DFT results

Crystal & Symmetry & Theory & Energy relative to the Fd-3m structure [meV/atom] \\
\hline
SnS2 & Pa-3 & PET-OMat-S+D3(BJ) (machine-learned potential) & 202.9 \\